When NiAu4 [I4/m, No. 87] is calculated with AM05 (remark: without LO-TO splitting), the highest zone-center phonon frequency is 169 cm-1.
We ran r2SCAN meta-GGA on the neutral Zn vacancy (V_Zn) in Ca2Pt3Zn [R-3m, No. 166] (24 atoms per supercell) and found that its density of states within about 0.4 eV of the Fermi level is 0.410 states/eV per atom.